PdVTe2 (Pmna), (010) face by r²SCAN+rVV10 -> electron work function 4.88 eV
Ti3AgAu2Al3 (Cmcm), (001) face by r2SCAN meta-GGA -> electron work function 4.60 eV
Na2Ni3Ge5 (Ibam), (021) face, no spin by r²SCAN+rVV10 -> electron work function 3.98 eV
ScHfRu2 (Fm-3m), (110) face by r2SCAN meta-GGA -> electron work function 4.20 eV
CuCd2MnS4 (I-42m), (102) surface by r2SCAN meta-GGA -> electron work function 5.65 eV
NiCuSb2 (Pmma), (011) face, no spin by r2SCAN meta-GGA -> electron work function 4.57 eV
η-Hf3N2, (01-15) face by r2SCAN meta-GGA -> electron work function 3.27 eV
NaZr2S3 (P-3m1), (0001) face by r2SCAN meta-GGA -> electron work function 1.42 eV
Li2NiAl (F-43m), (210) face, no spin by r2SCAN meta-GGA -> electron work function 3.26 eV
Ni8GeSi7 (P-1), (010) face, no spin by r2SCAN meta-GGA -> electron work function 4.79 eV
Cr4Nb9S16 (C2), (001) face by r2SCAN meta-GGA -> electron work function 3.94 eV
Y2Pd5Si2 (P4/mmm), (112) surface by r2SCAN meta-GGA -> electron work function 4.30 eV
SrLaCuTiO6 (P2/c), (41-1) surface by r2SCAN meta-GGA -> electron work function 5.82 eV
Ba2SrSi4 (P42/mnm), (101) face by r2SCAN meta-GGA -> electron work function 2.76 eV
Y3Pd2 (R-3), (11-20) face by r2SCAN meta-GGA -> electron work function 2.93 eV
Pt2Ge5 (C2/c), (100) surface by r2SCAN meta-GGA -> electron work function 4.65 eV
ZrGeSi (Cmcm), (131) surface by r2SCAN meta-GGA -> electron work function 4.32 eV
AcRhSi3 (Cmmm), (001) face by r2SCAN meta-GGA -> electron work function 2.36 eV
Nb3Ru (Fm-3m), (331) face by r2SCAN meta-GGA -> electron work function 4.19 eV
LiTa3Os4 (I4/mmm), (103) face by r2SCAN meta-GGA -> electron work function 4.08 eV
perovskite CaOsO3, (001) face by r2SCAN meta-GGA -> electron work function 4.76 eV
W2Co3Ge (P63/mmc), (11-22) surface, no spin by DFT (PBEsol) -> electron work function 4.69 eV
BaThS2 (R-3m), (10-17) face by r2SCAN meta-GGA -> electron work function 2.47 eV
Zr13Nb6C18O2 (R-3m), (0001) surface by r2SCAN meta-GGA -> electron work function 5.13 eV
Sc2TaRe3 (R-3m), (01-12) face by r2SCAN meta-GGA -> electron work function 3.80 eV
K2MgSn (P21/m), (001) face by r2SCAN meta-GGA -> electron work function 1.52 eV
AgHfTi2Se6 (P-31m), (2-1-11) surface by r2SCAN meta-GGA -> electron work function 4.99 eV
HfZr2S3 (P4/nmm), (001) face by r²SCAN+rVV10 -> electron work function 3.42 eV
VPt8 (I4/mmm), (301) face by r2SCAN meta-GGA -> electron work function 5.51 eV
Ca2La3N4 (C2/m), (001) face by r2SCAN meta-GGA -> electron work function 2.86 eV
Ta4Nb3Te14 (C2/m), (20-1) face by r²SCAN+rVV10 -> electron work function 5.00 eV
Y2Co2BeSi (C2/m), (10-1) face by r2SCAN meta-GGA -> electron work function 2.48 eV